Calculations on a (10-11)-oriented Na2W3S4 surface (space group R-3) with DFT (r2SCAN) yield a surface energy γ of 0.5 J/m².
With DFT (r2SCAN), we obtain for a (11-2)-oriented Bi8In2RhIrTa4O28 surface (space group P1) (remark: may be polar) a surface energy γ of 1.0 J/m².